Co4NiGa5 [#83], (201)-oriented surface; r2SCAN; surface energy: 1.78 J/m²